DFT results

RPBE on rescaled PBEsol geometries run on Ni (Fm-3m), free-standing 0.73 nm diameter [100] nanowire, 14 atoms per repeat (remark: a lower magnetic state may have been missed) finished: g(E_F), electronic density of states per atom at the Fermi level = 1.83 states/(eV atom)
DFT-r2SCAN run on orthorhombic ZrSi₂ (No. 63), substrate-free layer, 0.55 nm thick, parallel to the (001) plane, 3-layer slab finished: g(E_F), electronic density of states per atom at the Fermi level = 0.456 states/(eV atom)
LDA on PBEsol geometries run on amorphous Ir45Ta30N25, melt-quenched (remark: a learned potential made the glass) finished: total DOS per atom at the Fermi energy = 0.50 states/(eV atom)